Computed values

| Formula | System | Theory | Remark | Isotropic ¹⁷O hyperfine coupling [MHz] | Principal ¹⁷O hyperfine value (smallest in size) [MHz] | Principal ¹⁷O hyperfine value (middle in size) [MHz] | Principal ¹⁷O hyperfine value (largest in size) [MHz] |
|---|---|---|---|---|---|---|---|
| amorphous InGaZnO4 with a low mass density of 4.75 g cm⁻³ | O atom (neighbours Ga at 1.81 Å (which has 3 O), Zn at 1.94 Å (4 O), In at 2.13 Å (5 O); 3.21 Å from the defect) at an O vacancy holding two H (charge +1; as H2; the missing O was bonded to 2 In, 1 Ga and 1 Zn; nearest metals Zn at 2.2 Å, Ga at 2.3 Å, In at 2.6 Å, In at 2.6 Å and Ga at 3.2 Å) | HSE06 on r2SCAN geometries | not checked against measurements; a learned potential made the glass; this form is never the stable one in HSE06 | -26.6 | -18.3 | -18.5 | -43.0 |